Simulation summary

Crystal  Case  Method  Remark  Result
amorphous In-Ga-Zn oxide (In:Ga:Zn = 3:1:1)  O atom (bonded to 4 In; 3.13 Å from the defect) at an O vacancy (charge +2; the missing O was bonded to 2 In, 1 Ga and 1 Zn; nearest metals Zn at 2.3 Å, In at 2.5 Å, In at 2.7 Å, Ga at 2.9 Å and In at 3.1 Å)  HSE06 on r2SCAN geometries  such values missed their lab check; a learned potential made the glass  quadrupole coupling C_Q of ¹⁷O 2.20 MHz
amorphous 1:4:1 indium-gallium-zinc oxide  O atom (bonded to 2 Ga and 1 Zn; 3.87 Å from the defect) at an O vacancy holding two H (charge +2; as one H on metal and a hydroxyl; the missing O was bonded to 1 In, 1 Ga and 1 Zn; nearest metals Ga at 2.1 Å, Zn at 2.2 Å, In at 2.7 Å, Ga at 2.8 Å and Zn at 3.1 Å)  r2SCAN  such values missed their lab check; a learned potential made the glass  quadrupole coupling C_Q of ¹⁷O 6.19 MHz; field-gradient asymmetry η 0.24
amorphous oxide of In and Zn in the atomic ratio 1:1  O atom (bonded to 3 In and 2 Zn at 2.06 to 2.31 Å), sample 6, generated by quenching, no defect introduced  r2SCAN  such values missed their lab check; a learned potential made the glass  quadrupole coupling C_Q of ¹⁷O -0.57 MHz; field-gradient asymmetry η 0.78
amorphous oxide of In and Zn in the atomic ratio 2:1  O atom (bonded to 2 In and 2 Zn; 3.70 Å from the defect) at an O vacancy (charge +2; the missing O was bonded to 3 In; nearest metals In at 1.9 Å, In at 2.2 Å, In at 2.5 Å, In at 3.0 Å and In at 3.2 Å)  LAK on r2SCAN geometries  such values missed their lab check; a learned potential made the glass  quadrupole coupling C_Q of ¹⁷O -2.97 MHz
amorphous oxide of Ga and Zn in the atomic ratio 1:2  O atom (bonded to 1 Ga and 2 Zn at 1.81 to 2.10 Å), sample 4, generated by quenching, no defect introduced  r2SCAN  such values missed their lab check; a learned potential made the glass  quadrupole coupling C_Q of ¹⁷O -2.67 MHz; field-gradient asymmetry η 0.82
amorphous In-Ga-Zn oxide (In:Ga:Zn = 2:1:3)  O atom (bonded to 2 In and 2 Zn; 2.93 Å from the defect) at two interstitial H from a split H2 (charge 0; as one H on metal and a hydroxyl; the metals nearest to either H are Zn at 1.7 Å, Zn at 1.8 Å, Zn at 2.2 Å, In at 2.6 Å and In at 2.8 Å)  LAK on r2SCAN geometries  such values missed their lab check; a learned potential made the glass  quadrupole coupling C_Q of ¹⁷O 1.17 MHz
amorphous In-Ga-Zn oxide (In:Ga:Zn = 4:1:1)  O atom (bonded to 2 In and 1 Ga at 1.79 to 2.20 Å), defect-free, quenched sample 7  HSE06 on r2SCAN geometries  such values missed their lab check; a learned potential made the glass  quadrupole coupling C_Q of ¹⁷O 3.91 MHz
amorphous oxide of In and Zn in the atomic ratio 1:2  O atom (bonded to 4 Zn at 1.93 to 2.00 Å), sample 6, generated by quenching, no defect introduced  HSE06 on r2SCAN geometries  such values missed their lab check; a learned potential made the glass  quadrupole coupling C_Q of ¹⁷O 2.57 MHz
amorphous oxide of In and Ga in the atomic ratio 2:1  O atom (bonded to 4 In; 3.93 Å from the defect) at interstitial H (charge -1; as a hydroxyl; nearest metals Ga at 2.6 Å, In at 2.7 Å, In at 2.7 Å, In at 2.8 Å and Ga at 3.0 Å)  HSE06 on r2SCAN geometries  such values missed their lab check; a learned potential made the glass; it may ionize in a larger cell; metals trap two of the electrons, and in HSE06 such forms are almost never as stable as charge +1  quadrupole coupling C_Q of ¹⁷O 1.71 MHz
amorphous oxide of Ga and Zn in the atomic ratio 5:1  O atom (bonded to 3 Ga; 2.92 Å from the defect) at an O vacancy (charge 0; the missing O was bonded to 3 Ga; nearest metals Ga at 1.5 Å, Ga at 1.6 Å, Ga at 2.1 Å, Ga at 3.6 Å and Ga at 3.7 Å)  HSE06 on r2SCAN geometries  such values missed their lab check; a learned potential made the glass  quadrupole coupling C_Q of ¹⁷O 4.16 MHz
amorphous 5:1:6 indium-gallium-zinc oxide  O atom (bonded to 2 In and 1 Zn; to 3 In and 1 Zn without the defect; 2.69 Å from the defect) at an O vacancy holding one H (charge +1; as H on metal; the missing O was bonded to 2 In and 1 Ga; nearest metals Ga at 1.8 Å, In at 2.5 Å, In at 2.5 Å, Zn at 3.2 Å and In at 3.6 Å)  LAK on r2SCAN geometries  such values missed their lab check; a learned potential made the glass  quadrupole coupling C_Q of ¹⁷O 4.84 MHz
amorphous Ga-Zn oxide (Ga:Zn = 2:1)  O atom (bonded to 3 Ga; 3.20 Å from the defect) at interstitial H (charge -1; as H on metal; nearest metals Ga at 1.6 Å, Ga at 2.7 Å, Zn at 2.8 Å, Zn at 3.0 Å and Ga at 3.0 Å)  LAK on r2SCAN geometries  such values missed their lab check; a learned potential made the glass; usually not the lowest form at this charge; includes a lasting rearrangement of the glass  quadrupole coupling C_Q of ¹⁷O 5.63 MHz
amorphous oxide of Ga and Zn in the atomic ratio 1:5  O atom (bonded to 4 Zn at 1.93 to 2.12 Å), sample 5, generated by quenching, no defect introduced  r2SCAN  such values missed their lab check; a learned potential made the glass  quadrupole coupling C_Q of ¹⁷O 2.09 MHz; field-gradient asymmetry η 0.76
amorphous In-Ga oxide (In:Ga = 1:1)  O atom (bonded to 3 Ga; 3.20 Å from the defect) at an O vacancy holding one H (charge -1; as H on metal; the missing O was bonded to 2 In and 1 Ga; nearest metals Ga at 1.5 Å, In at 1.8 Å, In at 2.3 Å, Ga at 3.0 Å and Ga at 3.3 Å)  HSE06 on r2SCAN geometries  such values missed their lab check; a learned potential made the glass; it may ionize in a larger cell; metals trap two of the electrons, and in HSE06 such forms are almost never as stable as charge +1  quadrupole coupling C_Q of ¹⁷O 5.28 MHz
amorphous 2:1:1 indium-gallium-zinc oxide  O atom (bonded to 2 In and 1 Ga; 3.82 Å from the defect) at interstitial H (charge +1; as a hydroxyl; nearest metals Ga at 2.3 Å, In at 2.6 Å, In at 2.8 Å, Ga at 3.1 Å and In at 3.2 Å)  HSE06 on r2SCAN geometries  such values missed their lab check; a learned potential made the glass; includes a lasting rearrangement of the glass  quadrupole coupling C_Q of ¹⁷O 5.36 MHz
am-Ga2O3  O atom (bonded to 3 Ga; 3.34 Å from the defect) at interstitial H (charge -1; as a hydroxyl; nearest metals Ga at 2.5 Å, Ga at 2.6 Å, Ga at 3.1 Å, Ga at 3.1 Å and Ga at 3.2 Å)  r2SCAN  such values missed their lab check; a learned potential made the glass; metals trap two of the electrons; includes a lasting rearrangement of the glass  quadrupole coupling C_Q of ¹⁷O 6.45 MHz; field-gradient asymmetry η 0.47